HSE06 run on ScAuIn₅ in #123 finished: density of states within about 0.4 eV of the Fermi energy = 0.372 states/eV per atom
r2SCAN run on InGaZnO4 in R3m, Be substituting for Ga, 1 in 4 finished: theoretical largest spacing between adjacent energy levels near the Fermi level = 1.627 eV, theoretical energy of the lowest unoccupied state relative to the highest occupied state = 0.216 eV [experiment: undoped InGaZnO4 (phase not stated): band gap = 3.4 eV]
r2SCAN run on NaLiO2 in P63/mmc, (11-20) surface, 4.9 Å film finished: surface energy σ = 0.9 J/m²
r2SCAN run on corundum-type Ti₂O₃ in #167, Al replacing Ti, sublattice concentration 1/16 finished: lattice parameter along the a axis = 5.073 angstrom, c = 13.74 angstrom, average distance from the dopant site to its 6 nearest neighbors = 1.939 angstrom, ΔV/V (per-atom volumes) = -1.036 %